Simulation summary

Task: estimate the r2SCAN+rVV10 result for C$_{14}$H$_{14}$IN$_3$O$_3$S (P$\bar{1}$).
Answer: effective mass of holes at 18° to the a-axis 4.3 m0 and hole mass 21° off the (010) normal 11 m0